Calculated properties

Task: estimate the ωB97M-V/SMD//B3LYP-D4 with no outer waters result for the aqueous conversion of [WO2(C2H4O2)2(OH)2] (distorted octahedral, singlet, ligand bound by 2 carboxyl O, protonated at carboxyl O ×2) to [WO(C2H3O2)(C2H4O2)(OH)3] (octahedral, singlet, ligand bound by 2 carboxyl O, protonated at carboxyl O) (balanced by liquid water; ligand, in any protonation state: acetate) (remark: not checked against measurements).
Answer: standard Gibbs energy change (ΔG°, 25 °C) 11.3 kJ mol⁻¹

Task: estimate the transition-state theory on rev-vdW-DF2//r2SCAN+rVV10 (no better than guessing on published processes) result for the initial uptake of pentakis(dimethylamido)tantalum after the inhibitor acetylacetone (enol) (100 Pa; a layer with a one-molecule gap in each cell wherever it stays) on clean Cu(111) vs. amorphous SiO2 with 4.1 OH/nm² (precursor pressure of 10 Pa) (remark: this method missed its lab check on sticking probabilities; first steps on ideal surfaces, not a film's selectivity; one patch of a glass that a learned potential made; the slab has a lower form; this approach missed its lab check on selectivity; uptake on Cu(111) may be too high).
Answer: lg of the substrate-to-substrate uptake rate ratio, Cu(111) divided by SiO2, T = 150 °C -0.9, lg of the substrate-to-substrate uptake rate ratio, Cu(111) divided by SiO2, T = 250 °C -1.8 and lg of the substrate-to-substrate uptake rate ratio, Cu(111) divided by SiO2, T = 350 °C -2.3

Q: What does r2SCAN-D4//ωB97X-D3(BJ) give for dissociative electron attachment to gas-phase CS producing C⁻ and S (remark: not checked against measurements)?
A: The 0 K thermochemical threshold energy is 5.74 eV.

Task: estimate the RPBE on r2SCAN geometries result for dissolved Ni in ZrB2 [P6/mmm] (rich limits set by the pure elements or spontaneous vacancies, ignoring other compounds) (remark: the same calculation in r2SCAN missed its lab check; may not be converged with the cell's size; this route is in doubt).
Answer: equilibrium activation energy Q for diffusion via Zr vacancies in the Zr-rich limit, measured from its lowest-energy site 12.91 eV and equilibrium activation energy for diffusion by the Zr vacancy mechanism, relative to its most stable site (B-rich limit) 6.10 eV

Task: estimate the HISS result for an O vacancy near the interface of amorphous HfO2 on amorphous Al2O3 (0.9 Å into the amorphous Al2O3 from interface 1, total charge +2, reaction: H in the O vacancy + H on a nearby anion → the vacancy + H2) (remark: one path at one site in one model; the reactants have a lower arrangement; not checked against measurements).
Answer: barrier for the forward reaction 0.19 eV and reaction energy, ΔE -2.06 eV

Task: estimate the r²SCAN result for an O atom (bonded to 3 Ga at 1.85 to 1.91 Å) in amorphous Ga-Zn mixed oxide with a molar Ga-to-Zn ratio of 2:1 (defect-free quenched configuration #2) (remark: such values missed their lab check; a learned potential made the glass).
Answer: ¹⁷O NMR quadrupolar coupling parameter C_Q 6.15 MHz and quadrupole asymmetry parameter η 0.44

Q: What does HSE06+D3(BJ)//r2SCAN+rVV10 give for the clean GaN(10-10) surface with an adsorbed Ta_4 cluster (lowest-energy structure found, unreacted with the surface) (remark: the same calculation in r2SCAN+rVV10 missed its lab check; rests on an intact structure that is metastable against reacting with the surface; the flat form isn't level)?
A: The binding energy per atom relative to isolated adatoms (positive = bound) is 0.47 eV, the cluster binding energy per atom with respect to atoms in vacuum (> 0 if bound) is 6.37 eV and the fragmentation energy into adsorbed clusters of 2 and 2 atoms is 2.87 eV.

Task: estimate the rev-vdW-DF2 on r2SCAN+rVV10 geometries result for one nitrogen atom on suspended defect-free graphene (landing-site geometry).
Answer: net spin magnetisation 0.98 μ_B

Task: estimate the r2SCAN+rVV10//rev-vdW-DF2 result for chlorine adatom on carbon-precovered molybdenum (110) (5.3 × 10¹⁴ C atoms/cm²) (periodic surface cell of 1.12 square nanometres) (remark: the same calculation in rev-vdW-DF2 missed its lab check on clean surfaces; the surface itself rearranges; the layer has a lower arrangement that the search missed).
Answer: adsorption energy E_ads (negative = bound) -4.45 eV and change in adsorption energy relative to the clean surface (positive = weaker binding) 0.12 eV

Task: estimate the r²SCAN result for hydrogen substituting for oxygen (H_O) in a-InGaZnO4 at a low density of 4.75 g/cm³ (q = -1, H–Ga = 1.59 Å, nearest O at 2.72 Å from H) (remark: a learned potential made the glass; this method's wavenumbers just missed their lab check).
Answer: maximum harmonic vibrational wavenumber of H 1727 1/cm and net atomic charge of H from Bader analysis -0.46 e

Q: What does ωB97M-V//ωB97X-D3(BJ) give for gaseous Co(NMe2)2 (name: bis(dimethylamido)cobalt)?
A: The Co(3d) character of the attached electron's orbital at the anion's equilibrium geometry is 99 % and the root-mean-square radius of the excess electron's orbital at the optimized anion geometry is 0.8 Å.

Task: estimate the RPBE on rescaled r2SCAN geometries result for a suspended (111)-oriented film, 0.24 nm in thickness, of Ag (silver) [Fm-3m, cubic] (1-atomic-layer slab, [10-1] transport direction, 300 K) (remark: not checked against measurements).
Answer: ballistic conductance per unit width for a Fermi level shift of -0.2 eV 2.86 G₀/nm, ballistic conductance per unit width for a Fermi level shift of -0.1 eV 2.90 G₀/nm, ballistic conductance per unit width for a Fermi level shift of +0.1 eV 2.98 G₀/nm and ballistic conductance per unit width for a Fermi level shift of +0.2 eV 3.02 G₀/nm

Task: estimate the r2SCAN ΔSCF on r2SCAN+rVV10 geometries result for a surface N atom (bonded to H and 5 Ti; level with the adsorbate-free surface's top heavy atom) beside reacted HCOOH (split into CHO2 (on Ti) and H (on N)) on bare, unpassivated (100) TiN (adsorbed at a surface density of 0.86 × 10¹⁴ per cm²) (remark: its lab check passed, but had no case like this; other products may be lower).
Answer: N 1s core-electron binding energy (CEBE) from EF on a scale anchored to one measured line 397.70 eV, ΔBE(N 1s) vs. the substrate peak 0.49 eV, initial-state part of BE(N 1s) − BE(substrate N 1s) -0.01 eV and relaxation contribution to the N 1s chemical shift with respect to the substrate peak 0.50 eV

Task: estimate the optB88-vdW//r2SCAN+rVV10 result for the reaction O-H* + acetone → O-(acetone·H)* on amorphous Al2O3 with 7.2 OH per nm² (1.11 nm² cell) (remark: not checked against measurements; includes a surface proton's move; one patch of a glass that a learned potential made; the slab has a lower form).
Answer: reaction energy to the adsorbed products, relative to the separated reactants 0.03 eV

Q: What does PBEsol on HSE06 geometries give for a pair made of a H interstitial and substitutional B on the Ge site in zincblende Si0.5Ge0.5 [F-43m, cubic] (ordered alloy, spin-1/2 defect with charge -1, symmetry close to C_3v) (remark: this charge is never the stable one; probably depends on the cell's size)?
A: The spin population summed over all B atoms is 0.07 electrons, the spin population summed over all Ge atoms is 0.26 electrons, the spin population summed over all H atoms is 0.05 electrons and the spin population summed over all Si atoms is 0.62 electrons.

Task: estimate the PBEsol ΔSCF on r2SCAN+rVV10 geometries result for a surface W atom (bonded to 10 W, and to N of the adsorbate; level with the adsorbate-free surface's top heavy atom) beside intact adsorbed trisilylamine on bare W(110) (coverage 0.88 per nm²) (remark: its lab check passed, but had no case like this; partly dissociated, with a bond stretched by over 18%; at best metastable, as a reacted form is lower).
Answer: W 4f7/2 core-electron binding energy (CEBE) from EF on a scale anchored to one measured line 31.30 eV and ΔBE(W 4f7/2) vs. the substrate peak -0.09 eV

Q: What does scalar-relativistic ωB97M-V give for a neutral Cu atom interacting with a neutral Cd atom in vacuum (spin-polarized (unrestricted), lowest state found) (remark: unlike r2SCAN's)?
A: The number of unpaired electrons (nα − nβ) at r = 0.5 Å is 1 and the number of unpaired electrons (nα − nβ) at r = 0.8 Å is 1.

Q: What does r2SCAN-D4//PBE0-D3(BJ) give for the gas-phase reaction Te(NHMe)2 → TeH(NHMe) + HN=CH2 (remark: not checked against measurements)?
A: The ΔrH(298 K) is 88.4 kJ mol⁻¹.

Q: What does ωB97M-V//r2SCAN+rVV10 give for the reaction O-H* + YCp3 → O-Y(C5H5)2* + CpH (first ligand exchange) on α-cristobalite SiO2(101) with 4.9 single silanols per nm² (1.63 nm² cell) (remark: r2SCAN+rVV10 missed its lab check on barriers)?
A: The forward reaction barrier from the adsorbed state is 0.86 eV, the transition state energy with respect to the isolated reactants is -0.67 eV, the reverse barrier height with respect to the products in their adsorbed state is 0.83 eV and the overall barrier height, largest energy difference between any state and a later, higher one, counting desorption is 0.86 eV.

Task: estimate the r2SCAN ΔSCF on HSE06 geometries result for a Si atom (bonded to 2 O at 1.62 to 1.76 Å with an angle of 102°; 3.4 Å from the defect's centre; 2.4 Å into the amorphous SiO2 from the interface) at interstitial Hf (charge 0; 1.1 Å into the amorphous SiO2 from the interface) in a stack of HfO2 (monoclinic, (001) orientation) on SiO2 (amorphous) (remark: atoms' shifts narrowly missed their lab check; one small model of the interface; includes a wider rearrangement of the stack; atoms move off their sites; a final state kept from drawing electrons into an empty level; the frozen core made Si's shifts 12% too large in test molecules).
Answer: Si 2p core-level shift relative to the same atom in the defect-free structure -1.39 eV

Q: What does HSE06 on r2SCAN geometries give for an extra Mg atom in amorphous Si2N2O (charge 0, mean over cells' lowest sites) (remark: not checked against measurements; a learned potential made the glass; the guest binds to a flaw of the glass in some cells; the glass settled further in some cells)?
A: The solution energy (atomic Mg reference) is -2.30 eV.

Task: estimate the ωB97M-V//ωB97X-D3(BJ) result for the gas-phase reaction Ru(C2H5)Cp(CO) + Si(NH2)4 → RuH(NHSi(NH2)3)(C2H5)Cp(CO) (second reactant: a molecular model of an amino group; surface modeled: silicon nitride).
Answer: Eckart-barrier tunneling enhancement factor at the highest saddle point at 100 °C 1.5, Eckart-barrier tunneling enhancement factor at the highest saddle point at 200 °C 1.3, Eckart-barrier tunneling enhancement factor at the highest saddle point at 300 °C 1.2 and Eckart-barrier tunneling enhancement factor at the highest saddle point at 400 °C 1.1

Q: What does r2SCAN with half a core hole give for an O atom (neighbours Ga at 1.85 Å (which has 4 O), Zn at 2.03 Å (4 O), In at 2.12 Å (5 O); 3.22 Å from the defect) at an O vacancy (charge 0; the missing O was bonded to 3 In; nearest metals In at 1.3 Å, In at 2.2 Å, In at 3.0 Å, Zn at 3.3 Å and In at 3.3 Å) in amorphous InGaZnO_x (In/Ga/Zn molar ratio 5/1/6) (smeared by 1 eV, energy axis anchored to the peak position measured for ZnO) (remark: such values missed their lab check; a learned potential made the glass; includes a lasting rearrangement of the glass)?
A: The O K-edge absorption onset at a cross section of 0.25 Mb is 531.68 eV, the intensity-weighted mean energy of the O K-edge absorption (528–548 eV) is 538.41 eV, the 1st peak energy in O K-XANES (of 4 peaks) is 534.2 eV, the E_peak (O K-edge XAS, 2nd of 4 peaks) is 537.2 eV, the photon energy at the 3rd of 4 O K-edge absorption maxima is 539.1 eV and the energy of the 4th of 4 peaks in the oxygen K-edge X-ray absorption spectrum is 543.7 eV.

Task: estimate the r2SCAN ΔSCF on r2SCAN+rVV10 geometries result for a Hf atom (in C4H12HfN2; bonded to 2 N, and to 3 O of the surface) of the adsorbed product of the step Hf(NMe2)3* → Hf(NMe2)2* + NMe2* (earlier: Hf(NMe2)4 dissociates at its bond to NMe2) on bare wurtzite ZnO(10-10) (coverage 0.75 per nm²) (remark: not checked against measurements; the product may have lower forms; less sure for a transition metal in a compound).
Answer: shift of the Hf 4f7/2 core-electron binding energy (CEBE) from that of Hf bonded to 4 N in an isolated Hf(NMe2)4 molecule 1.37 eV, initial-state part of the Hf 4f7/2 shift (relative to Hf bonded to 4 N in gaseous Hf(NMe2)4) 2.31 eV and final-state (screening) part of the Hf 4f7/2 shift (relative to Hf bonded to 4 N in gaseous Hf(NMe2)4) -0.94 eV